Compound  Symmetry  Functional  Result
HfRh2  Cmmm  r2SCAN meta-GGA  CIE L* 77; redness (a*) 0.00; CIELAB b* 2; chroma (C*ab) 2
NbWIr2  P4/mmm  r2SCAN meta-GGA  Fermi-level density of states g(EF) in the presence of SOC 0.66 per eV per atom; cohesive energy Ec including the spin-orbit interaction 7.11 eV per atom
Ra2CeAg5S6  C2/m  r2SCAN shifted to the HSE06 gap  principal refractive index at 589 nm (32° from a) 2.43; b-axis refractive index at 589 nm 2.45; refractive index at 589 nm at 36° to the c axis 2.51
Ti4V3Mn5  Amm2  r2SCAN meta-GGA  shortest V–Mn bond length 2.37 Å; shortest Ti–Mn bond length 2.75 Å; Ti–Ti nearest-neighbor distance 2.81 Å
Y4Rh3Ir  P4/mmm  r2SCAN meta-GGA  wavelength of the dip in R(λ) 480 nm; R at the reflectance dip 32 %
Cu2MnSiS4  I-42m  r2SCAN meta-GGA  splitting between the top valence band and the next same-spin band 0.00 eV
Ta2PdGa3  P6_3/mmc  r2SCAN meta-GGA  absorption cross section per unit volume of a small sphere in water from 400 to 700 nm 12 μm²/μm³; absorption cross section per unit volume of a small sphere in water from 700 to 1350 nm 4.7 μm²/μm³
Ni2Pt  C2/m  r2SCAN meta-GGA  net magnetization 0.69 Bohr magnetons per atom
Sc8GaS4  I4/m  r2SCAN meta-GGA  calculated band-gap energy 0.00 eV
La5Y3As8  R-3m  r2SCAN+rVV10  number of electrons in occupied 5d states per La atom 1.9; number of electrons in occupied 4f states per La atom 0.2; occupied La 4f band center relative to the Fermi level -1.31 eV; number of electrons in occupied 4d states per Y atom 1.8; number of electrons in occupied 4s states per As atom 1.5; occupied As 4s band center relative to the Fermi level -9.80 eV
Pt2NiSi  Fmmm  HSE06 hybrid DFT  calculated Eg^SOC 0.00 eV
Ag3Sc3SnSe8  R-3m  r2SCAN meta-GGA  bulk modulus 58 GPa
Gd2H4Se  R-3m  r2SCAN meta-GGA  net magnetization 0.00 Bohr magnetons per atom
FrWF6  C2/c  r2SCAN+U  number of electrons in occupied 5d states per W atom 2.9; normalized first moment of the occupied W 5d projected density of states about the VBM -5.82 eV; number of electrons in occupied 2p states per F atom 5.5; normalized first moment of the occupied F 2p projected density of states about the VBM -5.03 eV
Ba3CaLa2Cu6O13  Cm  r2SCAN+U  number of electrons in occupied 5p states per Ba atom 5.9; normalized first moment of the occupied Ba 5p projected density of states about the VBM -11.31 eV; number of electrons in occupied 5d states per La atom 1.2; normalized first moment of the occupied La 5d projected density of states about the VBM -3.09 eV; number of electrons in occupied 4f states per La atom 0.2; normalized first moment of the occupied La 4f projected density of states about the VBM -1.97 eV
C6H15SSb  P31c  r2SCAN + SOC  hole-band spin splitting 0.00 meV; magnitude of the conduction-band spin splitting 0.00 meV
K3GdBr6  C2  r2SCAN+rVV10  site-projected magnetic moment of Gd 6.97 μB
Rb2KGaAs2  Ibam  r2SCAN+rVV10  c-axis hole effective mass 0.91 m₀; mh* (∥ a) 1.1 m₀; hole effective mass along the b axis 5.8 m₀
NpO2(SeO3)  P2_1/m  r2SCAN+rVV10  maximum sphere-projected spin moment 0.78 μB; altermagnetic stabilisation energy, min E_other − min EAM -0.7 meV per magnetic atom
BaSrCaWO6  P-1  r2SCAN meta-GGA  mh* at 23° from [110] 5.4 m₀; mh* at 18° from [10−1] 7.1 m₀; mh* at 11° from [1−10] 15 m₀
MgTaPt2  Pmm2  r2SCAN meta-GGA  principal EFG component Vzz at the Mg site 0.99 ×10²¹ V/m²; ηQ(Mg) 0.69; size of the Mg NMR quadrupolar coupling CQ 4.76 MHz; highest-frequency Mg NQR line 1.33 MHz; principal EFG component Vzz at the Ta site -13.2 ×10²¹ V/m²; ηQ(Ta) 0.11
AgCd2GaTe4  I-42m  r2SCAN+rVV10  bulk-to-shear modulus ratio 3.00; vl 3.35 km/s; S-wave velocity VS 1.61 km/s; mean acoustic wave velocity 1.81 km/s; TD 169 K; theoretical minimum κL 0.36 W/m·K
La2Pd3GaAl4  P-4m2  r2SCAN meta-GGA  bulk modulus 98 GPa
CaPdAl3  P2_1/m  r2SCAN meta-GGA  formation energy from the elements -0.57 eV per atom